Within HSE06 on r2SCAN geometries, an O atom (bonded to 4 Zn; 3.43 Å from the defect) at interstitial H (charge +1; as a hydroxyl; nearest metals Zn at 2.3 Å, Zn at 2.4 Å, Zn at 2.4 Å, In at 2.5 Å and Zn at 2.6 Å) in amorphous indium gallium zinc oxide with an atomic ratio of In:Ga:Zn = 1:1:4 (remark: such values missed their lab check; a learned potential made the glass; includes a lasting rearrangement of the glass) is found to have a C_Q(¹⁷O) of 2.15 MHz.
Within HSE06 ΔSCF on r2SCAN geometries, V_Si-F_i in diamond cubic Si (space group Fd-3m, no. 227) (charge +1, atom: Si with 1 F at 1.66 Å and 3 Si at 2.33 to 2.36 Å, 1.7 Å from the defect) (remark: such values missed their lab check; one k-point can split like atoms by about 0.3 eV; the frozen core may make Si's shifts 10 to 20% too large) is found to have a change in silicon 2p binding energy from its perfect-crystal value of 1.29 eV.
Within B2GP-PLYP-D3(BJ)//ωB97X-D3(BJ), the gas-phase dissociative ionization e⁻ + (SiMeCl2)2 → CH3SiCl2SiCl2 + CH3⁺ + 2 e⁻ (parent molecule: 1,1,2,2-tetrachloro-1,2-dimethyldisilane) (remark: not checked against measurements) is found to have a 0 K thermochemical threshold energy of 13.52 eV.
Within r2SCAN+rVV10, a Si atom (in C3H9Si; bonded to 3 C, and to O of the surface) of reacted SiMe3Cl (split into C3H9Si (on O) and Cl (on In)) on bare (111) surface of cubic bixbyite In2O3 (adsorption density 0.56 nm⁻²) (remark: other products may be lower) is found to have a Si-C bond distance of 1.86 angstrom, a Si–O(surf) bond length of 1.70 angstrom and a height z (z = 0 at the top heavy atom of the adsorbate-free surface) of 1.9 angstrom.
Within HSE06 on r2SCAN geometries, the shifted antiphase boundary on (110) in gallium phosphide (GaP) (space group F-43m, no. 216) (sheared in-plane away from the ideal structure, repeat length 29 Å) (remark: not checked against measurements) is found to have a calculated BGN of 0.268 eV, a valence band maximum relative to that of the perfect crystal of 0.178 eV, a CBM shift relative to the perfect crystal of -0.090 eV and a calculated energy gap Eg of the pristine crystal (no fault) of 2.258 eV.
Mo on Ga's site in zinc-blende GaAs (space group F-43m) (with the pure elements as reservoirs) was studied in HSE06 (remark: a hybrid suits this metal reservoir poorly; not checked against measurements), where its defect formation energy with EF halfway between the VBM and CBM equals 2.73 eV, its favored charge state for the Fermi level at the gap center equals 1 e, its defect formation energy at the valence band maximum (q = +1) equals 2.05 eV, its defect formation energy at the valence band maximum (q = 0) equals 2.91 eV and its defect formation energy at the valence band maximum (q = -1) equals 4.05 eV.
A Zn atom (neighbours O at 1.94, 2.06 and 2.12 Å; H at 1.54 Å; nearest metal Zn at 2.95 Å; 1.54 Å from the defect) at interstitial H (charge -1; as H on metal; nearest metals Zn at 1.5 Å, Zn at 1.9 Å, Zn at 2.3 Å, In at 2.7 Å and Zn at 3.3 Å) in amorphous indium gallium zinc oxide with an atomic ratio of In:Ga:Zn = 2:1:2 was studied in r²SCAN (remark: such values missed their lab check; a learned potential made the glass; usually not the lowest form at this charge; includes a lasting rearrangement of the glass), where its zinc-67 quadrupolar coupling C_Q equals -37.5 MHz and its quadrupolar asymmetry equals 0.55.
Within r²SCAN, a Ga atom (bonded to 4 O; 3.09 Å from the defect) at an O vacancy (charge 0; the missing O was bonded to 2 Ga and 1 Zn; nearest metals Ga at 1.3 Å, Ga at 1.7 Å, Zn at 2.3 Å, Ga at 3.1 Å and Zn at 3.1 Å) in amorphous indium gallium zinc oxide with an atomic ratio of In:Ga:Zn = 1:3:6 (remark: not checked against measurements; a learned potential made the glass; with the core hole its sign may differ) is found to have a ΔEB(Ga 1s, initial state) with respect to the pristine-film Ga average of 0.56 eV and a Ga 1s binding energy shift in the initial-state approximation, relative to the same atom without the defect of 0.05 eV.
Within r²SCAN, non-polar orthorhombic (Pbcn) HfO2 with Zr on 50% of the cation sites, with the dopants filling adjacent cation planes in turn, normal to the polar phase's b axis (variable-cell relaxation to zero stress, Hf16Zr16O64 supercell) is found to have a shortest axis of the pseudocubic unit cell of 4.946 angstrom, an intermediate pseudocubic lattice constant of 5.228 angstrom and a max(apc, bpc, cpc) of 5.732 angstrom.
Within ωB97X-D3(BJ), the gas-phase reaction CoCp2 + Si(OH)(NH2)3 → Co(OSi(NH2)3)Cp + CpH (second reactant: a molecular model of a silanol on nitride; surface modeled: silicon nitride) (remark: another of the model's groups binds in the highest saddle, which may lie too low) is found to have an entropy change from separated reactants to the transition state on the doublet potential energy surface at 298 K and 1 bar of -185.4 J/(mol K) and a zero-point energy correction to the activation enthalpy from separated reactants (doublet pathway) of -5.6 kJ mol⁻¹.
Within HSE06 on r2SCAN+rVV10 geometries, polar orthorhombic (Pca2_1) Hf0.5Zr0.5O2, Y on 6.25% of cation sites, Ce on 3.12% of cation sites, compensating O vacancies on 1.56% of O sites (fully relaxed, single Zr15Hf14Y2CeO63 SQS) (remark: not checked against measurements) is found to have a calculated Eg (counting any defect levels) of 3.56 eV.
gaseous Zn(allyl)Me (name: (allyl)(methyl)zinc) was studied in ωB97M-V without VV10//ωB97X-D3(BJ), where its μ_tot equals 0.92 D.